Within Boltzmann equation in PET-MAD, on a structure that the potential relaxed and DFT didn't, with S's mass set to 9, CuZn6GaS8 (P-42m) (temperature: 300, mass of: S, mass: 9.0) is found to have an orientationally averaged κph at T = 300 K from the BTE with a machine-learned force field and an artificial mass for one element of 16.85 W/m·K, a largest principal value of the MLIP-BTE lattice thermal conductivity tensor at 300 K after mass substitution on one element of 18.25 W/m·K, a lowest directional κL at 300 K from the phonon Boltzmann transport equation using a machine-learning interatomic potential, with one element's mass modified of 16.15 W/m·K, a MLIP-BTE phonon thermal conductivity anisotropy factor (highest/lowest direction) at 300 K with one element's atomic mass modified of 1.13, an average κL at 300 K without isotope scattering (MLIP, BTE, one element's mass altered) of 17.52 W/m·K and an average fractional linewidth Γ/ω at T = 300 K from the ML-potential phonon BTE with a fictitious mass for one atomic species of 1.22 %. ZrSn2O6 (P42/mnm) (temperature: 300, mass of: Zr, mass: 27.0) was studied in Boltzmann equation in PET-MAD, on a structure that the potential relaxed and DFT didn't, with Zr's mass set to 27, where its orientationally averaged κph at T = 300 K from the BTE with a machine-learned force field and an artificial mass for one element equals 23.75 W/m·K, its largest principal value of the MLIP-BTE lattice thermal conductivity tensor at 300 K after mass substitution on one element equals 24.24 W/m·K, its lowest directional κL at 300 K from the phonon Boltzmann transport equation using a machine-learning interatomic potential, with one element's mass modified equals 23.50 W/m·K, its MLIP-BTE phonon thermal conductivity anisotropy factor (highest/lowest direction) at 300 K with one element's atomic mass modified equals 1.03, its average κL at 300 K without isotope scattering (MLIP, BTE, one element's mass altered) equals 24.79 W/m·K and its average fractional linewidth Γ/ω at T = 300 K from the ML-potential phonon BTE with a fictitious mass for one atomic species equals 1.00 %. Within Boltzmann equation in PET-MAD, on a structure that the potential relaxed and DFT didn't, with Al's mass set to 58.9, GaAlO3 (C2/m) (temperature: 300, mass of: Al, mass: 58.9) is found to have an orientationally averaged κph at T = 300 K from the BTE with a machine-learned force field and an artificial mass for one element of 22.64 W/m·K, a largest principal value of the MLIP-BTE lattice thermal conductivity tensor at 300 K after mass substitution on one element of 27.52 W/m·K, a lowest directional κL at 300 K from the phonon Boltzmann transport equation using a machine-learning interatomic potential, with one element's mass modified of 17.42 W/m·K, a MLIP-BTE phonon thermal conductivity anisotropy factor (highest/lowest direction) at 300 K with one element's atomic mass modified of 1.58, an average κL at 300 K without isotope scattering (MLIP, BTE, one element's mass altered) of 22.82 W/m·K and an average fractional linewidth Γ/ω at T = 300 K from the ML-potential phonon BTE with a fictitious mass for one atomic species of 1.07 %. Within Boltzmann equation in PET-MAD, on a structure that the potential relaxed and DFT didn't, with Ti's mass set to 195, Pt3TiO8 (Pmc21) (temperature: 300, grain: 50, mass of: Ti, mass: 195.0) is found to have an orientationally averaged κph at T = 300 K from the BTE with a machine-learned force field and an artificial mass for one element of 23.85 W/m·K, a largest principal value of the MLIP-BTE lattice thermal conductivity tensor at 300 K after mass substitution on one element of 34.85 W/m·K, a lowest directional κL at 300 K from the phonon Boltzmann transport equation using a machine-learning interatomic potential, with one element's mass modified of 13.38 W/m·K, a MLIP-BTE phonon thermal conductivity anisotropy factor (highest/lowest direction) at 300 K with one element's atomic mass modified of 2.60, an average κL at 300 K without isotope scattering (MLIP, BTE, one element's mass altered) of 24.40 W/m·K and an average fractional linewidth Γ/ω at T = 300 K from the ML-potential phonon BTE with a fictitious mass for one atomic species of 0.61 %. MgVO2 (P4/mmm) (temperature: 300, mass of: V, mass: 24.3) was studied in Boltzmann equation in PET-OMat, on a structure that the potential relaxed and DFT didn't, with V's mass set to 24.3, where its orientationally averaged κph at T = 300 K from the BTE with a machine-learned force field and an artificial mass for one element equals 30.01 W/m·K, its largest principal value of the MLIP-BTE lattice thermal conductivity tensor at 300 K after mass substitution on one element equals 31.91 W/m·K, its lowest directional κL at 300 K from the phonon Boltzmann transport equation using a machine-learning interatomic potential, with one element's mass modified equals 26.20 W/m·K, its MLIP-BTE phonon thermal conductivity anisotropy factor (highest/lowest direction) at 300 K with one element's atomic mass modified equals 1.22, its average κL at 300 K without isotope scattering (MLIP, BTE, one element's mass altered) equals 31.35 W/m·K and its average fractional linewidth Γ/ω at T = 300 K from the ML-potential phonon BTE with a fictitious mass for one atomic species equals 1.04 %. Within Boltzmann equation in PET-MAD, on a structure that the potential relaxed and DFT didn't, with Cd's mass set to 200.6, CdInPS (P3m1) (temperature: 300, mass of: Cd, mass: 200.6) is found to have an orientationally averaged κph at T = 300 K from the BTE with a machine-learned force field and an artificial mass for one element of 13.31 W/m·K, a largest principal value of the MLIP-BTE lattice thermal conductivity tensor at 300 K after mass substitution on one element of 14.36 W/m·K, a lowest directional κL at 300 K from the phonon Boltzmann transport equation using a machine-learning interatomic potential, with one element's mass modified of 11.23 W/m·K, a MLIP-BTE phonon thermal conductivity anisotropy factor (highest/lowest direction) at 300 K with one element's atomic mass modified of 1.28, an average κL at 300 K without isotope scattering (MLIP, BTE, one element's mass altered) of 13.76 W/m·K and an average fractional linewidth Γ/ω at T = 300 K from the ML-potential phonon BTE with a fictitious mass for one atomic species of 0.71 %. Within Boltzmann equation in PET-OMat, on a structure that the potential relaxed and DFT didn't, with Ca's mass set to 173, CaGd2ThAs4 (P2/c) (temperature: 300, mass of: Ca, mass: 173.0) is found to have an orientationally averaged κph at T = 300 K from the BTE with a machine-learned force field and an artificial mass for one element of 6.19 W/m·K, a largest principal value of the MLIP-BTE lattice thermal conductivity tensor at 300 K after mass substitution on one element of 6.50 W/m·K, a lowest directional κL at 300 K from the phonon Boltzmann transport equation using a machine-learning interatomic potential, with one element's mass modified of 5.90 W/m·K, a MLIP-BTE phonon thermal conductivity anisotropy factor (highest/lowest direction) at 300 K with one element's atomic mass modified of 1.10, an average κL at 300 K without isotope scattering (MLIP, BTE, one element's mass altered) of 6.28 W/m·K and an average fractional linewidth Γ/ω at T = 300 K from the ML-potential phonon BTE with a fictitious mass for one atomic species of 0.72 %. BiMnTiO5 (Pbam) (temperature: 300, mass of: Ti, mass: 178.5) was studied in Boltzmann equation in PET-OMat, on a structure that the potential relaxed and DFT didn't, with Ti's mass set to 178.5, where its orientationally averaged κph at T = 300 K from the BTE with a machine-learned force field and an artificial mass for one element equals 1.70 W/m·K, its largest principal value of the MLIP-BTE lattice thermal conductivity tensor at 300 K after mass substitution on one element equals 2.03 W/m·K, its lowest directional κL at 300 K from the phonon Boltzmann transport equation using a machine-learning interatomic potential, with one element's mass modified equals 1.48 W/m·K, its MLIP-BTE phonon thermal conductivity anisotropy factor (highest/lowest direction) at 300 K with one element's atomic mass modified equals 1.38, its average κL at 300 K without isotope scattering (MLIP, BTE, one element's mass altered) equals 1.70 W/m·K and its average fractional linewidth Γ/ω at T = 300 K from the ML-potential phonon BTE with a fictitious mass for one atomic species equals 5.12 %.